Q: What does r2SCAN+rVV10 give for RbLaZnSe$_{3}$ (space group Cmcm)?
A: The electron band mass is 0.36 m₀.

Q: What does r2SCAN meta-GGA give for Na5Dy4Si4O16F (space group I-4)?
A: The electron band mass is 0.51 m₀.

Task: estimate the r2SCAN meta-GGA result for Rb$_{2}$NbO$_{3}$F (space group I4mm).
Answer: electron band mass 0.48 m₀

Q: What does r2SCAN+rVV10 give for RbLiTeI$_{6}$ (space group P312)?
A: The electron band mass is 1.40 m₀.

Task: estimate the r2SCAN meta-GGA result for Cu2SiSe3 (space group Cmc21).
Answer: electron band mass 0.16 m₀

Task: estimate the r2SCAN meta-GGA result for CsCaYF$_{6}$ (space group Imma).
Answer: electron band mass 0.60 m₀

Q: What does r2SCAN meta-GGA give for Tl$_{2}$Cu$_{2}$ZrSe$_{4}$ (space group C2/m)?
A: The electron band mass is 0.48 m₀.

Task: estimate the r2SCAN meta-GGA result for KCu$_{2}$(SO$_{4}$)$_{2}$(OH)·H$_{2}$O (space group Cm).
Answer: electron band mass 36.00 m₀

Q: What does r2SCAN+rVV10 give for BaPtCl4 (space group I-4m2)?
A: The electron band mass is 0.99 m₀.

Q: What does r2SCAN+rVV10 give for Na$_{2}$NdYSe$_{4}$ (space group P2/m)?
A: The electron band mass is 0.54 m₀.

Q: What does r2SCAN meta-GGA give for La$_{2}$H$_{2}$TeS (space group P-3m1)?
A: The electron band mass is 0.44 m₀.

Q: What does r2SCAN meta-GGA give for Na$_{2}$Cr$_{2}$SiSe$_{6}$ (space group C2/m)?
A: The electron band mass is 1.80 m₀.

Q: What does r2SCAN+rVV10 give for ordered Rb$_{2}$Se$_{0.5}$S$_{0.5}$ (space group R-3m)?
A: The electron band mass is 0.35 m₀.

Q: What does r2SCAN+rVV10 give for C$_{11}$H$_{6}$ClO$_{3}$P (space group P-1)?
A: The electron band mass is 7.60 m₀.

Q: What does r2SCAN+rVV10 give for TbBrCl2 (space group C2/m)?
A: The electron band mass is 1.10 m₀.

Task: estimate the r2SCAN+rVV10 result for C19H11NO3 (space group P-1).
Answer: electron band mass 4.70 m₀